DFT results

hydroxylated (101) face of α-cristobalite SiO2 with 4.9 OH nm⁻² present as single silanols, band of the bend of OH bonded to Si (mixed with the Si-O stretch of OH bonded to Si; motion of the slab's own bonds; the lower in wavenumber of 2 such; 2 modes per cell) at the reacting site after the step Hf-O-H* + HfCl4 → Hf-O-HfCl3* + HCl (earlier: HfCl4 binds at O-H and loses Cl as HCl, then H2O replaces the grafted group's Cl with OH, releasing HCl (three times)), 1.6 nm² surface cell; rev-vdW-DF2 (remark: such values missed their lab check in r2SCAN+rVV10; the product may have lower forms); harmonic wavenumber (intensity-weighted mean) 851 cm-1